Computed values

| Crystal | System | Theory | Remark | Energy of segregation from the same kind of site in bulk NiSi to the most stable site (negative if bound) [eV] |
|---|---|---|---|---|
| N-containing (101) twin boundary of NiSi (structure type MnP, N in interstitial positions) | 0.99 at/nm² of solute | DFT-PBEsol | not checked against measurements; a lower structure may exist | -1.54 |